Computed values

Compound & System & Functional & Remark & Result \\
\hline
reaction Ru(acac)2(CO)2* + O* → Ru(acac)2(CO)* + CO2* on Ru(0001) precovered with 5.0 O per nm² & 1.59 nm² cell, acac: acetylacetonate & harmonic transition-state theory on rev-vdW-DF2 & this method missed its lab check on clean surfaces' barriers; the barrier may be too low, as DFT didn't follow the whole path; DFT didn't follow the whole path; may be too fast, as any rise to the separated fragments isn't counted & log10 of the forward rate constant in s⁻¹ (200 °C, per site at unit coverages) -3.6; log10 of the forward rate constant in s⁻¹ (300 °C, per site at unit coverages) -0.7; log10 of the forward rate constant in s⁻¹ (400 °C, per site at unit coverages) 1.3 \\
reaction Mo(CH2CHCH2)Cp(CO)2* → Mo(cyclo[CCHCHCHCH])(CH2CHCH2)(CO)2* + H* on Mo(321) precovered with 10.8 NH per nm² & cell cross-section 1.67 nm^2 & harmonic transition-state theory on RPBE//rev-vdW-DF2 & an adsorbed state may be short-lived; it may split as it lands; the barrier may be far too high, as the top wasn't joined to the reactant; no saddle, as the path falls straight to the products; may be too fast, as any rise to the separated fragments isn't counted; the reactant is unbound in this method, so this means little & log10 of the forward rate constant in s⁻¹ (200 °C) -5.6; log10 of the forward rate constant in s⁻¹ (300 °C) -2.7; log10 of the forward rate constant in s⁻¹ (400 °C) -0.6 \\
the reaction CH3NC(CH3)(O)NCH3* → CH3NC(CH3)O* + CH3N* on Cu(111) & - & harmonic transition-state theory on optB88-vdW//rev-vdW-DF2 & the same calculation in rev-vdW-DF2 missed its lab check on barriers & log10 of the forward rate constant in s⁻¹ (200 °C) 10.7; log10 of the forward rate constant in s⁻¹ (300 °C) 11.2; log10 of the forward rate constant in s⁻¹ (400 °C) 11.6; log10 of the backward rate constant in s⁻¹ (300 °C, per site at unit coverages) -3.8 \\
NH2NH* dissociation to NH2N* + H* at the (100) surface of iridium & - & harmonic transition-state theory on rev-vdW-DF2 & this method missed its lab check on barriers & log10 of the forward rate constant in s⁻¹ (200 °C) 4.7; log10 of the forward rate constant in s⁻¹ (300 °C) 6.4; log10 of the forward rate constant in s⁻¹ (400 °C) 7.7; log10 of the backward rate constant in s⁻¹ (300 °C, per site at unit coverages) 2.7 \\
Ni(iPr-amd)2* → Ni(CH3CH(CH2)NC(CH3)NCH(CH3)CH3)(iPr-amd)* + H* on Al/Ni-terminated NiAl(110) precovered with 2.4 CH3 per nm² & 1.64 nm² cell, iPr-amd: N,N'-diisopropylacetamidinate & harmonic transition-state theory on optB88-vdW//rev-vdW-DF2 & the same calculation in rev-vdW-DF2 missed its lab check on clean surfaces' barriers; DFT didn't follow the whole path; may be too fast, as any rise to the separated fragments isn't counted & log10 of the forward rate constant in s⁻¹ (200 °C) 3.5; log10 of the forward rate constant in s⁻¹ (300 °C) 5.3; log10 of the forward rate constant in s⁻¹ (400 °C) 6.5 \\
reaction Ru(Cp)* + H* → Ru* + CpH* on Al-terminated RuAl(100) & - & harmonic transition-state theory on RPBE//rev-vdW-DF2 & the saddle is only one stage's, and another may be higher; DFT didn't follow the whole path; the saddle is mainly another motion than the bond's breaking & log10 of the forward rate constant in s⁻¹ (200 °C, per site at unit coverages) -17.1; log10 of the forward rate constant in s⁻¹ (300 °C, per site at unit coverages) -12.1; log10 of the forward rate constant in s⁻¹ (400 °C, per site at unit coverages) -8.7; log10 of the backward rate constant in s⁻¹ (300 °C, per site at unit coverages) 2.7 \\
reaction Rh(CH2CHCHCH2)(Cp)* → Rh(Cp)* + CH2CHCHCH2* on Rh(111) precovered with 5.7 NH per nm² & cell cross-section 1.57 nm^2 & harmonic transition-state theory on r2SCAN+rVV10//rev-vdW-DF2 & the same calculation in rev-vdW-DF2 missed its lab check on clean surfaces' barriers; an adsorbate's ring lies on the surface, and has nearly left its metal; an adsorbed state may be short-lived; the barrier may be too high, as the path starts above the reactants' lowest state; the saddle has no imaginary mode on a rigid slab; DFT didn't follow the whole path; the slab's lower magnetic state isn't used; may be too fast, as any rise to the separated fragments isn't counted & log10 of the forward rate constant in s⁻¹ (200 °C) 2.6; log10 of the forward rate constant in s⁻¹ (300 °C) 4.4; log10 of the forward rate constant in s⁻¹ (400 °C) 5.7 \\
reaction step from Al(CH3)3Cl* and CoCl* to Al(CH3)2Cl* and Co(CH3)Cl* on the Co(0001) facet & - & harmonic transition-state theory on optB88-vdW//rev-vdW-DF2 & the same calculation in rev-vdW-DF2 missed its lab check on barriers; a bond is so stretched that an adsorbate may be little more than its pieces; the barrier may be far too high, as the path may not begin at the reactant's lowest pose; only an estimate, as no saddle converged; a reactant or product has no intact minimum & log10 of the forward rate constant in s⁻¹ (200 °C, per site at unit coverages) 8.1; log10 of the forward rate constant in s⁻¹ (300 °C, per site at unit coverages) 9.0; log10 of the forward rate constant in s⁻¹ (400 °C, per site at unit coverages) 9.5 \\
SiH3N(CH3)2* → SiH2N(CH3)2* + H* (MnP-type RhSi(011), b < a < c, Si-terminated, precovered with 12.6 Si nm⁻²) & cell cross-section 1.58 nm^2 & harmonic transition-state theory on r2SCAN+rVV10//rev-vdW-DF2 & the same calculation in rev-vdW-DF2 missed its lab check on clean surfaces' barriers; the search may have missed a lower arrangement of the layer; may be too fast, as any rise to the separated fragments isn't counted & log10 of the forward rate constant in s⁻¹ (200 °C) 9.0; log10 of the forward rate constant in s⁻¹ (300 °C) 9.5; log10 of the forward rate constant in s⁻¹ (400 °C) 9.9; log10 of the reaction probability per collision from the gas (300 °C) -0.5 \\
CH3OH(ads) → CH3O(ads) + H(ads) on HfN(100) with mixed Hf/N termination & - & harmonic transition-state theory on r2SCAN+rVV10//rev-vdW-DF2 & the same calculation in rev-vdW-DF2 missed its lab check on barriers & log10 of the forward rate constant in s⁻¹ (200 °C) 10.6; log10 of the forward rate constant in s⁻¹ (300 °C) 11.0; log10 of the forward rate constant in s⁻¹ (400 °C) 11.2; log10 of the backward rate constant in s⁻¹ (300 °C, per site at unit coverages) -6.1; log10 of the reaction probability per collision from the gas (300 °C) 0.0 \\
the reaction Si2H6* → SiH3SiH2* + H* on Si-terminated TaSi2(10-12) precovered with 6.5 I per nm² & 1.53 nm² cell & harmonic transition-state theory on r2SCAN+rVV10//rev-vdW-DF2 & the same calculation in rev-vdW-DF2 missed its lab check on clean surfaces' barriers; the surface itself rearranges; an adsorbed state may be short-lived; the layer rearranges into a higher form than its reference, and a lower one may exist; the search may have missed a lower arrangement of the layer & log10 of the forward rate constant in s⁻¹ (200 °C) -2.8; log10 of the forward rate constant in s⁻¹ (300 °C) -0.5; log10 of the forward rate constant in s⁻¹ (400 °C) 1.1; log10 of the backward rate constant in s⁻¹ (300 °C, per site at unit coverages) 9.5 \\
surface decomposition of CH2CHCC* to CHCHCC* + H* on the Al termination of Ni2Al3(10-11) & - & harmonic transition-state theory on optB88-vdW//rev-vdW-DF2 & the same calculation in rev-vdW-DF2 missed its lab check on barriers & log10 of the forward rate constant in s⁻¹ (200 °C) 0.7; log10 of the forward rate constant in s⁻¹ (300 °C) 3.0; log10 of the forward rate constant in s⁻¹ (400 °C) 4.5; log10 of the backward rate constant in s⁻¹ (300 °C, per site at unit coverages) 3.3 \\
cleavage of Al(CH3)3I* into Al(CH3)3* and I* on the Al/Cu-terminated (101) surface of θ-phase CuAl2 & - & harmonic transition-state theory on rev-vdW-DF2 & this method missed its lab check on barriers; only an estimate, as no saddle converged & log10 of the forward rate constant in s⁻¹ (200 °C) 11.8; log10 of the forward rate constant in s⁻¹ (300 °C) 12.0; log10 of the forward rate constant in s⁻¹ (400 °C) 12.1; log10 of the backward rate constant in s⁻¹ (300 °C, per site at unit coverages) 9.1 \\
the reaction Al(CH3)3I* → Al(CH3)3* + I* on Al/Cu-terminated η2-CuAl(001) (axes b < c < a) & - & harmonic transition-state theory on optB88-vdW//rev-vdW-DF2 & the same calculation in rev-vdW-DF2 missed its lab check on barriers; only an estimate, as no saddle converged & log10 of the forward rate constant in s⁻¹ (200 °C) 10.0; log10 of the forward rate constant in s⁻¹ (300 °C) 10.6; log10 of the forward rate constant in s⁻¹ (400 °C) 11.1; log10 of the backward rate constant in s⁻¹ (300 °C, per site at unit coverages) 7.6 \\
the reaction SiHCl3* → SiHCl2* + Cl* on Ni/Si-terminated NiSi(111) precovered with 1.9 dmap per nm² & 1.54 nm² cell, dmap: 1-dimethylamino-2-propoxide & harmonic transition-state theory on optB88-vdW//rev-vdW-DF2 & the same calculation in rev-vdW-DF2 missed its lab check on clean surfaces' barriers; the layer has a lower arrangement that the search missed; the saddle is mainly another motion than the bond's breaking & log10 of the forward rate constant in s⁻¹ (200 °C) 7.7; log10 of the forward rate constant in s⁻¹ (300 °C) 8.3; log10 of the forward rate constant in s⁻¹ (400 °C) 8.8; log10 of the backward rate constant in s⁻¹ (300 °C, per site at unit coverages) -5.7 \\
elementary step Rh(CH2CHCH2)(CO)2* → Rh(CH2CHCH2)(CO)* + CO* on RhAl(110) (Al/Rh termination) precovered with 2.0 CH2CHCH2 per nm² & cell cross-section 1.01 nm^2 & harmonic transition-state theory on rev-vdW-DF2 & this method missed its lab check on clean surfaces' barriers; may be too fast, as any rise to the separated fragments isn't counted & log10 of the forward rate constant in s⁻¹ (200 °C) 9.9; log10 of the forward rate constant in s⁻¹ (300 °C) 10.5; log10 of the forward rate constant in s⁻¹ (400 °C) 11.0; log10 of the reaction probability per collision from the gas (300 °C, if the layer doesn't block it) 0.0 \\
the reaction SiBr2N(CH3)2* → SiBrN(CH3)2* + Br* on Si-terminated HfSi(210) (axes b < c < a) & - & harmonic transition-state theory on r2SCAN+rVV10//rev-vdW-DF2 & the same calculation in rev-vdW-DF2 missed its lab check on barriers; a bond is so stretched that an adsorbate may be little more than its pieces; no saddle was found on the path & log10 of the forward rate constant in s⁻¹ (200 °C) 13.0; log10 of the forward rate constant in s⁻¹ (300 °C) 13.0; log10 of the forward rate constant in s⁻¹ (400 °C) 13.1 \\
COH(ads) → CO(ads) + H(ads) on Ti5Si3(0001) with mixed Si/Ti termination & - & harmonic transition-state theory on optB88-vdW//rev-vdW-DF2 & the same calculation in rev-vdW-DF2 missed its lab check on barriers; the program warned about an electronic state & log10 of the forward rate constant in s⁻¹ (200 °C) 11.4; log10 of the forward rate constant in s⁻¹ (300 °C) 11.7; log10 of the forward rate constant in s⁻¹ (400 °C) 12.0; log10 of the backward rate constant in s⁻¹ (300 °C, per site at unit coverages) -7.0 \\
the reaction Zr(CH3O)(MeCp)2* → Zr(CH3O)(MeCp)* + (MeCp)* on Al-terminated D023-ZrAl3(110) & - & harmonic transition-state theory on r2SCAN+rVV10//rev-vdW-DF2 & the same calculation in rev-vdW-DF2 missed its lab check on barriers; the barrier may be far too high, as the path may not begin at the reactant's lowest pose; no saddle was found on the path & log10 of the forward rate constant in s⁻¹ (200 °C) 8.2; log10 of the forward rate constant in s⁻¹ (300 °C) 9.3; log10 of the forward rate constant in s⁻¹ (400 °C) 10.1; log10 of the backward rate constant in s⁻¹ (300 °C, per site at unit coverages) 5.5 \\
the reaction SiFI3* → SiFI2* + I* on Si-terminated ZrSi2(021) (axes c < a < b) & - & harmonic transition-state theory on r2SCAN+rVV10//rev-vdW-DF2 & the same calculation in rev-vdW-DF2 missed its lab check on barriers; the saddle is mainly another motion than the bond's breaking & log10 of the forward rate constant in s⁻¹ (200 °C) 12.1; log10 of the forward rate constant in s⁻¹ (300 °C) 12.1; log10 of the forward rate constant in s⁻¹ (400 °C) 12.2; log10 of the backward rate constant in s⁻¹ (300 °C, per site at unit coverages) -5.0; log10 of the reaction probability per collision from the gas (300 °C) -0.1 \\
Pt(CH3)2(CO)2(ads) → Pt(CH3)(CO)2(ads) + CH3(ads) on Pt(111) & - & harmonic transition-state theory on optB88-vdW//rev-vdW-DF2 & the same calculation in rev-vdW-DF2 missed its lab check on barriers & log10 of the forward rate constant in s⁻¹ (200 °C) 4.5; log10 of the forward rate constant in s⁻¹ (300 °C) 5.9; log10 of the forward rate constant in s⁻¹ (400 °C) 6.9; log10 of the reaction probability per collision from the gas (300 °C) 0.0 \\
CCCHCC* → CCCCC* + H* on I-precovered Al/Co-terminated CoAl(110) (3.3 I/nm²) & cell cross-section 0.91 nm^2 & harmonic transition-state theory on rev-vdW-DF2 & this method missed its lab check on clean surfaces' barriers & log10 of the forward rate constant in s⁻¹ (200 °C) -8.1; log10 of the forward rate constant in s⁻¹ (300 °C) -4.3; log10 of the forward rate constant in s⁻¹ (400 °C) -1.5; log10 of the backward rate constant in s⁻¹ (300 °C, per site at unit coverages) -0.3 \\
surface decomposition of SiHCH3* to SiCH3* + H* on the Si termination of Mo5Si3(110) & - & harmonic transition-state theory on rev-vdW-DF2 & this method missed its lab check on barriers & log10 of the forward rate constant in s⁻¹ (200 °C) 9.7; log10 of the forward rate constant in s⁻¹ (300 °C) 10.2; log10 of the forward rate constant in s⁻¹ (400 °C) 10.6; log10 of the backward rate constant in s⁻¹ (300 °C, per site at unit coverages) 7.1 \\
the reaction MoI4* + Si* → MoI3* + SiI* on Si-terminated tetragonal MoSi2(112) precovered with 16.9 Si per nm² & 1.24 nm² cell & harmonic transition-state theory on rev-vdW-DF2 & this method missed its lab check on clean surfaces' barriers; the surface itself rearranges; the layer rearranges into a lower form than its reference; the layer has a lower arrangement that the search missed; the barrier may be too high, as the path starts above the reactants' lowest state; may be too fast, as any rise to the separated fragments isn't counted & log10 of the forward rate constant in s⁻¹ (200 °C, per site at unit coverages) 0.2; log10 of the forward rate constant in s⁻¹ (300 °C, per site at unit coverages) 2.4; log10 of the forward rate constant in s⁻¹ (400 °C, per site at unit coverages) 3.9 \\